First-principles data

According to r2SCAN-D4//ωB97X-D3(BJ), the gas-phase electron-impact dissociative ionization MoCl3I + e⁻ → I⁺ + MoCl3 + 2e⁻ (remark: not checked against measurements; includes a large, rough spin-orbit shift) has a reaction threshold energy from thermochemistry at 0 K of 12.76 eV.
At the PBE0-D3(BJ)//ωB97X-D3(BJ) level, the gas-phase dissociative electron attachment e⁻ + CoOF2 → CoF2⁻ + O (remark: not checked against measurements) shows a reaction threshold energy from thermochemistry at 0 K of -0.15 eV.
According to CCSD(T)//ωB97X-D3(BJ), the gas-phase dissociative ionization e⁻ + ZrMeF2 → ZrMeF⁺ + F + 2 e⁻ (remark: not checked against measurements) has a reaction threshold energy from thermochemistry at 0 K of 13.67 eV.
At the r2SCAN-D4//ωB97X-D3(BJ) level, the gas-phase dissociative electron attachment e⁻ + BH(OMe) → BH + OCH3⁻ (remark: not checked against measurements) shows a reaction threshold energy from thermochemistry at 0 K of 3.99 eV.
According to r2SCAN-D4//ωB97X-D3(BJ), the Ag⁻ + CO channel in DEA to Ag(CO) in the gas phase (remark: not checked against measurements) has a reaction threshold energy from thermochemistry at 0 K of -1.03 eV.
According to B2GP-PLYP-D3(BJ)//ωB97X-D3(BJ), the gas-phase ion-pair formation e⁻ + Ni(OH)(acac) → Ni(OH)⁺ + acac⁻ + e⁻ (acac: acetylacetonato) (remark: not checked against measurements) has a reaction threshold energy from thermochemistry at 0 K of 9.95 eV.
According to r2SCAN-D4//ωB97X-D3(BJ), the gas-phase ion-pair formation e⁻ + MeNH2 → CH2NH2⁺ + H⁻ + e⁻ (parent molecule: methylamine) (remark: not checked against measurements) has a reaction threshold energy from thermochemistry at 0 K of 9.48 eV.
At the B2GP-PLYP-D3(BJ)//ωB97X-D3(BJ) level, the gas-phase dissociative electron attachment e⁻ + Ru(EtCp)Me(CO) → Ru(EtCp)Me⁻ + CO (remark: not checked against measurements; a ground state's spin is unsure) shows a reaction threshold energy from thermochemistry at 0 K of 1.81 eV.